Calculated properties

crystal  system  functional  remark  reaction threshold energy from thermochemistry at 0 K [eV]
ionizing collision of an electron with a free GaBr2I molecule producing GaBrI + Br⁺ + 2e  -  CCSD(T)//ωB97X-D3(BJ)  not checked against measurements  15.14
the gas-phase dissociative ionization e⁻ + CHFBrI → CHFI⁺ + Br + 2 e⁻  -  r2SCAN-D4//ωB97X-D3(BJ)  -  10.82
the gas-phase dissociative electron attachment e⁻ + SeHMe → SeH⁻ + CH3  -  r2SCAN-D4//ωB97X-D3(BJ)  not checked against measurements  0.37
gas-phase dissociative electron attachment e⁻ + Ti(vinyl)(OMe)3 → Ti(vinyl)(OMe)2 + OCH3⁻  -  B2GP-PLYP-D3(BJ)//ωB97X-D3(BJ)  not checked against measurements  2.93
dissociative electron attachment to gas-phase TeO2 yielding TeO⁻ + O  -  ωB97M-V//ωB97X-D3(BJ)  not checked against measurements; unsure, as CCSD(T) disagrees  1.83
gas-phase dissociative ionization e⁻ + GaMe2(NiPr2) → GaMe2⁺ + NiPr2 + 2 e⁻  -  r2SCAN-D4//ωB97X-D3(BJ)  not checked against measurements  9.09
the gas-phase dissociative electron attachment e⁻ + CF3CH2CHF2 → CF3CH2 + CHF2⁻  parent molecule: 1,1,1,3,3-pentafluoropropane  ωB97M-V//ωB97X-D3(BJ)  not checked against measurements  3.32
gas-phase ion-pair formation e⁻ + InHMeCl → InHCl⁺ + CH3⁻ + e⁻  -  ωB97M-V//ωB97X-D3(BJ)  not checked against measurements  10.03